Simulation summary

When La3Rh4Sn13 (Pm-3n) is calculated with r2SCAN, the interband imaginary permittivity ε″ at 0.5 eV is 102, the interband imaginary permittivity ε″ at 0.75 eV is 47, the interband imaginary permittivity ε″ at 1 eV is 35, the interband imaginary permittivity ε″ at 1.25 eV is 33, the interband imaginary permittivity ε″ at 1.5 eV is 35 and the interband imaginary permittivity ε″ at 2 eV is 29.